Computed values

Q: What does r2SCAN meta-GGA give for Ba3Sr9Al4O16F4 (P422) (at 600 K)?
A: The lattice thermal conductivity (a) is 1.3 W/(m K), the lattice thermal conductivity (b) is 1.3 W/(m K) and the lattice thermal conductivity (c) is 1.2 W/(m K).